Task: estimate the DFT-r2SCAN result for rhombohedral AgGaSrZn (R3m).
Answer: lowest optical phonon at the zone centre (negative if imaginary) 53.12 cm⁻¹

Q: What does DFT-HSE06 give for monoclinic Ag2C4KN4Na (P2/m) (pressure: 6 GPa)?
A: The lowest optical phonon at the zone centre (negative if imaginary) is 31.37 cm⁻¹.